Calculated properties

wurtzite AlN (P63mc), Zn on Al's site, charge +1, spin 1, about Cs symmetry by DD-PBE0 on HSE06 geometries -> net spin on all the Al atoms 0.00 electrons, net spin on all the N atoms 1.90 electrons, net spin on all the Zn atoms 0.10 electrons